Calculated properties

PET-OMat-S (machine-learned potential) gives the P<sub>i</sub><sup>×</sup> defect in In<sub>3</sub>P<sub>2</sub>Sb [P3m1] (+2% equibiaxial strain in (0001) ∥ cubic {111}, supercell size: 24 atoms, pure elemental reservoirs) an E<sub>form</sub> of 1.72 eV. PBE gives Al6AsP2Sb3 [P31m] a D<sub>calc</sub> of 3.578 g/cm3, a mean nearest-neighbour (NN) spacing of 2.486 Å, a unit-cell parameter a of 7.200 Å, a unit cell dimension c of 6.864 Å, a mean bond length at the As site for 4-fold coordination of 2.547 Å and a mean bond length at the P site for 4-fold coordination of 2.453 Å.